Compound, Space group, Method, net spin moment [μB per atom]
LiSrAlSb2, "P2/m, no. 10", PBE, 0.00